DFT results

Formula & Symmetry & Case & Functional & Result \\
\hline
trigonal Ge2As2Te5 & #164 & (0001)-plane biaxial strain: +1.6%, cell clamped out of plane & HSE06@PBE & calculated band-gap energy 0.51 eV \\
tetragonal CoAgAl2 & #123 & - & DFT (LDA) & E_form -0.40 eV/atom \\
RhAl & P63/mmc & - & DFT (LDA) & average volume per atom 13.5 Å^3/atom \\
trigonal Pb3Si & #156 & - & DFT-PBE & calculated band-gap energy 0.00 eV \\